Simulation summary

compound	space group	functional	mean distance between the yttrium site and the 16 closest atoms [Å]
In1 Y1 Zn1	No. 12	GGA-PBEsol	3.393